Simulation summary

LAK ΔSCF on r²SCAN geometries gives a Ti atom (bonded to 6 N at 1.74 to 2.55 Å; bonded to the added N; 0.3 Å outside the electrode's outer plane) at N on O's site (2.1 Å into the amorphous HfO2 from the electrode's outer plane) in a stack of amorphous HfO2 sandwiched between TiN(001) electrodes with 5.2 additional O atoms/nm² (remark: atoms' shifts narrowly missed their lab check; one small model of the interface; the stack has a lower, rebuilt form) a Ti 2p core-level shift relative to the same atom in the defect-free structure of -0.76 eV.